DFT results

YSc5N6 (C2/m) was studied in r²SCAN with HSE06 band edges, where its p type limit above valence band equals -0.11 eV and its n type limit below conduction band equals -2.26 eV. Within r²SCAN, lithium metaarsenate(100) (C2/c) (top layer half a plane of Li, then O) is found to have a calculated gap at face of 3.83 eV. ZrTiTe4 (C2/m) was studied in r²SCAN+rVV10, where its layer thickness between outermost nuclei equals 3.53 Å, its layer spacing in the crystal equals 6.67 Å and its shortest contact between layers equals 3.84 Å. A pair made of a substitutional sodium impurity at the calcium site and a substitutional lanthanum impurity at the calcium site in calcium difluoride (Fm-3m) was studied in PBE0, where its binding energy (positive if they attract) (La_Ca(+1) + Na_Ca(0) → La_Ca–Na_Ca(+1)) equals 0.21 eV, its binding energy (positive if they attract) (La_Ca(+1) + Na_Ca(-1) → La_Ca–Na_Ca(0)) equals 0.60 eV and its binding energy (positive if they attract) (La_Ca(0) + Na_Ca(-1) → La_Ca–Na_Ca(-1)) equals 0.10 eV. α-tricalcium dinitride(110) (top layer N, then 3 Ca, from the bulk band edges) was studied in r²SCAN, where its ionization energy equals 3.16 eV. Within r²SCAN with HSE06 band edges, a substitutional cerium impurity at the yttrium site in yttrium thiophosphate (I41/acd) (8b (0, 0.25, 0.12)) is found to have a transition level above valence band (+1/0) of 0.93 eV and a transition level below conduction band (+1/0) of 2.28 eV. Ga on Ag's site in Ag2GaAlO4 (P-3m1) was studied in HSE06 (remark: further charges may be stable), where its transition level above valence band (+2/+1) equals 0.95 eV, its transition level below conduction band (+2/+1) equals 1.47 eV, its transition level above valence band (+1/0) equals 1.05 eV and its transition level below conduction band (+1/0) equals 1.37 eV. The (10-1) surface of Ca2LuRuO6 (P21/c) (ending in O over O, O and Ca) was studied in r²SCAN, where its outer atoms move out from slab middle (O) equals -0.27 Å. Within r²SCAN with HSE06 band edges, a boron-site vacancy in Sr2BN2F (Pnma) (at the defect's most favorable μ limit) is found to have a formation energy with Fermi level in mid gap of 1.10 eV. A neutral strontium-site vacancy in SrIrO4 (C2/c) (under strontium-rich conditions) was studied in r²SCAN, where its unrelaxed formation energy equals 9.44 eV and its change of net moment equals 0.0 μB. C on Si's site next to Ti on Si's site in 4H-SiC (P63mc) was studied in HSE06, where its transition level above valence band (0/-1) equals 2.83 eV and its transition level below conduction band (0/-1) equals 0.31 eV. The (110) surface of ScPdPtGa (F-43m) (ending in ScPdPtGa over ScPdPtGa) was studied in r²SCAN, where its surface energy equals 1.24 J/m2. rock-salt dysprosium monoselenide(111) (top layer half a plane of Se, then Dy) was studied in r²SCAN, where its surface energy equals 1.00 J/m2. A chemically disordered alloy of Ge0.933Pt0.067Te (R3m) was studied in r²SCAN+rVV10, where its mean nearest neighbour distances (Ge–Te) equals 3.00 Å and its mean nearest neighbour distances (Pt–Te) equals 2.83 Å. calcium monophosphide(11-20) (P-62m) (top layer Ca, then 2 Ca and 6 P, from the bulk band edges) was studied in r²SCAN (remark: The ionisation energy lies outside the usual range, so it may be wrong), where its ionization energy equals 1.73 eV. A (10-10) slab of Pr3WO6(BO3) (P63) (top layer 2 O, then O) was studied in r²SCAN (remark: 4f levels left out), where its filled surface states above valence top equals 0.93 eV and its tensile surface stress averaged over directions equals 0.4 N/m.